Calculated properties

When the (101) surface plane of zirconium aluminum silicide ZrAl<sub>2</sub>Si in #119 is calculated with DFT (r2SCAN), the surface energy is 1.4 J/m². When Gd2HfN3 in P-3m1 is calculated with DFT (r2SCAN), the density is 10.70 g/cm³, the energy above competing phases is 12 meV/atom, the cohesive energy is 6.65 eV/atom and the states at Fermi level is 0.18 per eV per atom. We ran r2SCAN+rVV10 on the lanthanum ruthenium iodide La<sub>4</sub>Ru<sub>2</sub>I in #166 and found that its density is 6.72 g/cm³, its energy above competing phases is 35 meV/atom, its cohesive energy is 5.12 eV/atom and its states at Fermi level is 0.39 per eV per atom. When ScZr3 in P63/mmc is calculated with DFT (r2SCAN), the mean energy of a set of vacancies is 2.66 eV. We ran DFT (r2SCAN) on AlNbO<sub>4</sub> (aluminum niobate) in #109 and found that its electronic permittivity by r2SCAN is 4.77. We ran r2SCAN, against HSE06's band edges on Cr on In's site in Cu2In2SeS3 in C2 and found that its defect's donor level, below the conduction-band bottom is 0.52 eV and its defect's deepest level, from the nearer band edge is 0.52 eV. When the (132) surface plane of CdHg<sub>2</sub>SeTe<sub>2</sub> in #44 is calculated with r2SCAN+rVV10, the surface energy is 0.3 J/m². We ran DFT (r2SCAN) on Hg8Cd7ReTe8S8 in P1, #1 and found that its net magnetic moment is 0.0 μB per atom. When the Sr-Pd-Ga compound Sr<sub>2</sub>PdGa in #38 is calculated with r2SCAN+rVV10, the shear modulus is 15 GPa and the Young's modulus is 41 GPa. When AgBiOS in #129 is calculated with HSE06 with spin-orbit coupling, the excess of the least direct gap over the band gap by HSE06 with spin-orbit coupling is 0.36 eV and the narrowing of HSE06's band gap by spin-orbit coupling is 0.25 eV. When the lithium molybdenum sulfide Li<sub>2</sub>Mo<sub>3</sub>S<sub>4</sub> in #1 is calculated with hybrid DFT (HSE06), the calculated least direct gap is 2.28 eV. We ran r2SCAN+rVV10 on the Y-Cu-Zn compound YCu<sub>4</sub>Zn<sub>2</sub> in #139 and found that its elongation of the equilibrium shape is 1, its flatness of the equilibrium shape is 1, its share of the equilibrium shape on its main form of face is 26 %, its mean surface energy of the equilibrium shape is 1.686 J/m², its formation energy of a 5 nm particle is -0.046 eV per atom and its sphericity of the equilibrium shape is 0.98. When chalcopyrite ZnGeSb2 in I-42d is calculated with DFT (r2SCAN), the bulk modulus is 53 GPa. When Pb3TiO6 in C2/m is calculated with hybrid DFT (HSE06), the calculated least direct gap is 2.05 eV. We ran r2SCAN+rVV10, at 300 K with vibrations on the bismuth scandium telluride BiSc<sub>3</sub>Te<sub>2</sub> in #71 and found that its volume at 300 K with vibrations by r2SCAN is 26.03 Å³ per atom. We ran DFT (r2SCAN) on the (111) surface plane of lithium strontium arsenide LiSrAs in #62 and found that its surface energy is 0.8 J/m².